DFT (r2SCAN) gives C₆H₂₂Br₄N₂Sn (P-1, triclinic) an average electron effective mass of 0.97 m0.
DFT (PBEsol) gives Bi₃O₁₆SbV₄ (P2, monoclinic) (ε_biax = +1.6% in the (100) plane, all other strains zero) an average electron effective mass of 1.45 m0.
r²SCAN+rVV10 gives silane (SiH₄) (C2/c, monoclinic) (at 2 gigapascals) an average electron effective mass of 0.56 m0.
rVV10 predicts that C16H4Cl4N4 (P-1) (at 0.5 GPa) has an average electron effective mass of 2.80 m0.
rSCAN gives AsMg₂O₆Y (R3, rhombohedral) an average electron effective mass of 0.52 m0.
OFR2 gives C₈H₁₀ (P2₁/c, monoclinic) an average electron effective mass of 2.34 m0.
r²SCAN+D3(BJ) gives sulfur (S) (P3₂21, trigonal) (+3% (11-20) biaxial strain) (remark: doubtful) an average electron effective mass of 0.57 m0.
DFT (PBEsol) predicts that Fr₈Te₈TiZr (Amm2, orthorhombic) (remark: doubtful) has an average electron effective mass of 2.13 m0.
DFT (r2SCAN) predicts that I₄Li₂Mg (Cmmm, orthorhombic) has an average electron effective mass of 0.45 m0.
hybrid DFT (HSE06) gives BiGaPt₂Zr₂ (I-42d, tetragonal) (+2% (110) biaxial strain) an average electron effective mass of 0.71 m0.
DFT (r2SCAN) gives AsBaCs (P-62m, hexagonal) an average electron effective mass of 0.22 m0.
r²SCAN+rVV10 gives BCrO₄ (I-4, tetragonal) an average electron effective mass of 3.84 m0.